Formula; Case; Functional; Remark; C_Q(⁷¹Ga) [MHz]
amorphous InGaZnO4 of low density (4.75 g/cm³); "Ga atom (bonded to 5 O; to 4 O without the defect; 3.92 Å from the defect) at an O vacancy holding two H (charge 0; as two H on metals; the missing O was bonded to 2 In and 1 Ga; nearest metals Ga at 1.7 Å, In at 2.0 Å, In at 2.4 Å, Ga at 3.3 Å and Zn at 3.8 Å)"; LAK on r²SCAN geometries; "such values missed their lab check; a learned potential made the glass"; 10.2